Simulation summary

According to r2SCAN + harmonic transition-state theory, an O vacancy near the interface of orthorhombic Hf0.5Zr0.5O2(100) on amorphous SiO2 (0.6 Å into the amorphous SiO2 from interface 1, total charge +1, reaction: H in the O vacancy → the vacancy + H on a nearby anion) (remark: one path at one site in one model; only H's modes are counted, with one too many at the saddle; no tunnelling; not checked against measurements) has a forward kinetic isotope effect, kH/kD, at 125 °C of 0.9, a forward kinetic isotope effect, kH/kD, at 400 °C of 0.9, a kr,H/kr,D at 125 °C of 1.7 and a kr,H/kr,D at 400 °C of 1.4. At the RPBE//rev-vdW-DF2 level, the Al(CH₃) adsorbate on the Al/Ni-terminated NiAl(110) facet (remark: the same calculation in rev-vdW-DF2 missed its lab check) shows a ΔEf (vs. Al(s), CH₄(g), H₂(g)) of -0.04 eV. According to rev-vdW-DF2//r2SCAN+rVV10, the reaction MoF6 → MoF6* (between the inhibitors) at a full inhibitor layer of acetylacetone (enol) (bound by Hacac → C5H7O2* + ½ H2; 2.7 per nm²) on clean W(110) (1.48 nm² cell) (remark: not checked against measurements; the inhibitors move aside, over an unknown barrier; the top may be a constrained point on the way into the layer) has a transition-state energy relative to the separated reactants of -0.26 eV. At the r²SCAN level, Ta diffusion via vacancies in tetragonal W₂N (ditungsten nitride) [I4₁/amd] (on W's site, paired with a vacancy of W) (remark: not checked against measurements; may be off by 1 eV or more, as the host rearranges round the W vacancy; the host's order may not be its lowest; the ideal crystal is unstable in this method; a lower path may be missing; activation energies built on it missed their lab check) shows an activation energy for migration in the [100] direction of 5.45 eV, an upper bound on the barrier to 3D long-range migration, Em of 6.02 eV and a highest transition-state energy among the impurity hops, referenced to the ground-state impurity–vacancy complex of 4.96 eV. At the DD-RSH-CAM level, N-site S (SN) in orthorhombic Si₂CN₄ (silicon carbodiimide nitride) [Aea2] (on the 8b site with 1 C neighbours at a mean 1.21 Å) (remark: this method missed its lab check) shows a (0/+1) charge transition level above the VBM of 3.60 eV, a (0/+1) charge transition level below the CBM of 3.87 eV, a (-1/0) charge transition level above the VBM of 4.65 eV and a (-1/0) charge transition level below the CBM of 2.81 eV. At the PBEsol on r2SCAN+rVV10 geometries level, a free-standing (100) film of 2 cation layers cut from brookite (Pbca) TiO2 (indexed on a 9.2 × 5.4 × 5.1 Å cell, bare) (remark: not checked against measurements; the film left that phase as it relaxed, and what it became depends on the search; these methods wrongly put other TiO2 phases below rutile) shows an energy relative to bulk rutile (P42/mnm) of 561.7 meV per cation. At the r2SCAN+rVV10 level, a surface Si atom (bonded to 4 Si; 2.7 Å below the surface's top heavy atom; one of 8 alike) of 2×1-reconstructed Si(100) slab with both atoms of every dimer singly F-terminated shows a shortest Si–Si bond length of 2.35 angstrom and a maximum bond distance r_max(Si–Si) of 2.37 angstrom. According to LC-ωPBE-D3(BJ)/SMD//B3LYP-D4, the aqueous cleavage of the Ga-N bond of Ga(OH)2(H2O)-NHGa(OH)2(H2O) (a cluster model of GaN) by water (helped by NH3) (3 further explicit waters, etchant at 1 mol/L, hydrolysis) (remark: this method missed its lab check; the change with temperature is unreliable; the metal has fewer neighbors than in many solids, so may react far more easily than its film; the metal may hold too few waters; ωB97M-V's barriers on metals are below measured ones; forms with a further bridge, which can be much lower, were left out) has a log10 k (Eyring, per bond, k in s⁻¹, 80 °C, 1 M etchant) of 2.4.